Calculated properties

With LAK, we obtain for PbSiCSn in No. 160 a density of states within about 0.2 eV of the Fermi level of 0.246 states/eV per atom.